Calculated properties

RuNbHfN$_{3}$ (P312) | GGA-PBEsol | lowest optical phonon at the zone centre (negative if imaginary) -69.16 cm⁻¹
ordered BaGa$_{0.5}$Al$_{0.5}$ (R3m), +4.5% (0001) biaxial strain, out-of-plane dimension fixed | r²SCAN | lowest optical phonon at the zone centre (negative if imaginary) 48.61 cm⁻¹
SnSeTe (P-3m1) | rVV10 | lowest optical phonon at the zone centre (negative if imaginary) 32.28 cm⁻¹
Zn$_{3}$Cd$_{2}$S$_{4}$Se (Imm2) | Stillinger-Weber (force field) | lowest optical phonon at the zone centre (negative if imaginary) 52.06 cm⁻¹
Pb$_{2}$ZrCGe$_{2}$ (I-4m2) | HSE | lowest optical phonon at the zone centre (negative if imaginary) -64.34 cm⁻¹
Y4InAl (P-6m2), on the lattice of Sc4InAl | HSE12 | lowest optical phonon at the zone centre (negative if imaginary) 75.94 cm⁻¹
Zn$_{3}$CdS$_{3}$Te (P3m1), -1.5% uniaxial strain parallel to [1-100] | Stillinger-Weber (force field) | lowest optical phonon at the zone centre (negative if imaginary) 56.61 cm⁻¹
Zr2MoPt (Fm-3m) | HSE | lowest optical phonon at the zone centre (negative if imaginary) 149.1 cm⁻¹
BeCd2Te3 (P3m1), +2.4% biaxial strain in the (0001) plane, other dimensions held | GGA-PBEsol | lowest optical phonon at the zone centre (negative if imaginary) 21.99 cm⁻¹
Nb$_{4}$Ta$_{3}$ (I4/mmm) | r²SCAN | lowest optical phonon at the zone centre (negative if imaginary) 37.09 cm⁻¹
PbOsNbLi (F-43m) | rev-vdW-DF2 | lowest optical phonon at the zone centre (negative if imaginary) 145.9 cm⁻¹
lithium tetraiodoaluminate (LiAlI$_{4}$) (I-4) | r²SCAN | lowest optical phonon at the zone centre (negative if imaginary) 31.11 cm⁻¹ | mean electronic relative permittivity 3.208 | long-wavelength refractive index (mean over directions) 1.791 | birefringence (extraordinary less ordinary index) 0.024
Co$_{3}$Si (Pm-3m), under biaxial strain of -0.75% in the (111) plane | r²SCAN | lowest optical phonon at the zone centre (negative if imaginary) 196.9 cm⁻¹
TaTiSi (I4/mmm) | HISS | lowest optical phonon at the zone centre (negative if imaginary) 101.1 cm⁻¹
Al$_{2}$Ni$_{5}$La (I4/mmm) | PET-OMat-S (machine-learned potential) | lowest optical phonon at the zone centre (negative if imaginary) 76.77 cm⁻¹
BiLi$_{2}$Rb$_{4}$Sb (Amm2), -3% uniaxial strain parallel to [001] | PET-OMat-S (machine-learned potential) | lowest optical phonon at the zone centre (negative if imaginary) 39.41 cm⁻¹